| crystal | method | remark | single-path hopping rate in the second most favourable direction at 25 °C [s⁻¹] | single-path hopping rate in the second most favourable direction at 100 °C [s⁻¹] | single-path hopping rate in the second most favourable direction at 250 °C [s⁻¹] | single-path hopping rate in the second most favourable direction at 400 °C [s⁻¹] |
|---|---|---|---|---|---|---|
| isolated Pd adatom on the clean (001) surface of tetragonal β-Mo<sub>2</sub>N-type W<sub>2</sub>N | transition-state theory on RPBE with rev-vdW-DF2's prefactor | the same calculation in r2SCAN+rVV10 missed its lab check on barriers; the surface is metastable, as it has a lower form | 1.6e-10 | 5.4e-06 | 0.76 | 550 |
| lone F ad-atom on W(100) | transition-state theory on r2SCAN+rVV10 | this method missed its lab check on barriers; the slab's magnetism may be an artefact; the prefactor is assumed, and may be tenfold off | 1.5e+08 | 1.5e+09 | 2.5e+10 | 1.2e+11 |
| a single Mn adatom on Cu(110) under 3% of biaxial compression | transition-state theory on RPBE with r2SCAN+rVV10's prefactor | not checked against measurements | 0.00050 | 0.79 | 3500 | 360000 |